Calculated properties

shorted FeCAP made of (111)-oriented Pca21 HfO2 and Ru(0001) electrodes, 6 cation planes thick, hcp Ru strained to fit the film, abrupt single-domain model, polarization counted from cubic fluorite, with 1/2 F added for each outermost cation at its top interface, polarized away from the top interface by LDA on r2SCAN+rVV10 geometries (remark: not checked against measurements; includes any change in the interface's reconstruction) => energy change from the stoichiometric interface (relative to F2 at 0 K, uncorrected) -3.24 eV per F added